Calculated properties

LDA run on (100)-oriented magnesium metasilicate surface (C2/m, No. 12), 20.7 Å thick film finished: ionization energy = 6.78 eV
PBEsol+D3(BJ) run on La2AgCuSe4 (Pma2) finished: hole eff. mass (directional harmonic avg.) = 0.752 m_0
optB88-vdW run on YTh₃P₇Cl (Cm, No. 8), long dopant–dopant distance finished: DOS within ~0.4 eV of EF = 0.225 states/eV per atom
PBEsol run on BaNiS₂ (P4/nmm, No. 129), substitutional iron on the nickel site (Fe_Ni), doped with 12.5% iron finished: cell parameter a = 4.351 angstrom, cell parameter along the c axis = 8.782 angstrom, avg. dopant–NN distance (5 neighbors) = 2.279 angstrom, relative change in mean atomic volume = 0.316 %